Computed values

* ordered Mg0.75Cd0.25F2 (P2/m): PBEsol volume per atom 12.0 Å³ per atom
* GeSb2Se4 (R3m), 2D sheet, 1 layer thick: rev-vdW-DF2 (remark: doubtful) E_vac − E_VBM 5.05 eV